DFT results

## cadmium diarsenide (CdAs2) in I4122, Bi substitutional on As, on 1 of 16 sublattice sites
rVV10 results
remark: doubtful: it includes the strain energy of another functional's geometry
substitution energy E_sub: 0.36 eV

## chalcopyrite AGS in I-42d, Ti substitutional on Ga, on 1 of 8 sublattice sites
r2SCAN results
substitution energy E_sub: -1.10 eV

## Pd9AgBi2 in P4/mmm, Au substitutional on Pd (site 2 of 4), on 1 of 18 sublattice sites
r2SCAN results
substitution energy E_sub: 0.22 eV

## Sr3Al2Si2 in C2/m, Sn substitutional on Al, on 1 of 10 sublattice sites
PBEsol results
substitution energy E_sub: -0.32 eV

## Sr3ScFe2O9 in P-3m1, Ba substituting for Sr (site 2 of 2), 1 in 9
r2SCAN results
substitution energy E_sub: 0.31 eV

## Mg3Au12In in P4/mmm, Li substitutional on Au (site 4 of 5), on 1 of 24 sublattice sites
r2SCAN+D3(BJ)-ATM results
substitution energy E_sub: -0.65 eV

## Zr5N2 in P-1, Ti substitutional on Zr (site 2 of 3), on 1 of 20 sublattice sites
r2SCAN results
substitution energy E_sub: 0.15 eV

## lithium niobite (LiNbO2) in P63/mmc, Ag substitutional on Nb, on 1 of 8 sublattice sites
HSE06 results
remark: doubtful: it includes the strain energy of another functional's geometry
substitution energy E_sub: 6.89 eV

## hexagonal niobium diboride, Ba substitutional on Nb, on 1 of 8 sublattice sites
PET-OMAD-S (machine-learned potential) results
substitution energy E_sub: 6.88 eV

## A15 Mo3Sn in Pm-3n, Ga substituting for Sn, 1 in 8
SevenNet-0 (machine-learned potential) results
substitution energy E_sub: -0.68 eV

## PdSe in P42/m, Be substituting for Pd (site 1 of 3), 1 in 16
PET-OMAD-S (machine-learned potential) results
substitution energy E_sub: 0.08 eV

## Co2WSi2 in I4/mmm, Mo substitutional on W, on 1 of 5 sublattice sites
HSE06 results
substitution energy E_sub: -0.61 eV

## CaY3 in P-6m2, Zr substitutional on Y (next to 12 Y), on 1 of 27 sublattice sites
PBEsol results
substitution energy E_sub: 0.30 eV

## Zr8In2C3N3 in P-3m1, Pb substitutional on Zr (next to 6 C), on 1 of 24 sublattice sites
r2SCAN results
substitution energy E_sub: 7.88 eV

## Sc4SbS2 in P21/m, Se substituting for S, 1 in 8
PBEsol results
substitution energy E_sub: 0.87 eV

## magnesium boronitride (Mg3BN3) in P63/mmc, Sb substitutional on B, on 1 of 6 sublattice sites
MS-PBEl results
remark: doubtful: it includes the strain energy of another functional's geometry
substitution energy E_sub: 4.86 eV

## titanium mononitride (TiN), Ni substitutional on Ti, on 1 of 16 sublattice sites
LDA results
remark: doubtful: it includes the strain energy of another functional's geometry
substitution energy E_sub: 5.29 eV

## Re2SSe3 in P-1, Br substituting for Se (site 2 of 3), 1 in 18
rVV10 results
substitution energy E_sub: 0.61 eV

## Pb7STe6 in C2/m, Na substitutional on Pb (site 4 of 4), on 1 of 21 sublattice sites
PBEsol results
substitution energy E_sub: -0.36 eV

## Sr2Pd4InAs3 in C222, Co substitutional on Pd (site 1 of 3), on 1 of 12 sublattice sites
PBEsol results
substitution energy E_sub: 0.68 eV

## Mg2RuPt9 in P4/mmm, Ir substitutional on Pt (site 3 of 4), on 1 of 18 sublattice sites
r2SCAN+SOC results
substitution energy E_sub: 0.68 eV

## ordered ScP0.5As0.5 in R-3m, Sb substitutional on P, on 1 of 13 sublattice sites
PBEsol results
substitution energy E_sub: 1.54 eV

## Hg7Se2Te5 in P1, Sb substitutional on Hg (site 5 of 7), on 1 of 14 sublattice sites
PBEsol results
substitution energy E_sub: 1.22 eV

## Cu3Sn in P63/mmc, Ta substitutional on Cu, on 1 of 18 sublattice sites
r2SCAN+SOC results
remark: doubtful
substitution energy E_sub: 1.28 eV